When the initial uptake of bis(cyclopentadienyl)dihydridomolybdenum with no inhibitor on uncovered TiN(100) compared with amorphous SiO2 having an OH density of 4.1 nm⁻² (precursor at 10 Pa) is calculated with transition-state theory on r2SCAN+rVV10 (no better than guessing on published processes) (remark: this method missed its lab check on sticking probabilities; first steps on ideal surfaces, not a film's selectivity; one patch of a glass that a learned potential made; the slab has a lower form; this approach missed its lab check on selectivity; uptake on SiO2 may be too high; uptake on TiN(100) may be too high), the log10 of the uptake rate on TiN(100) over that on SiO2 (350 °C) is 6.4.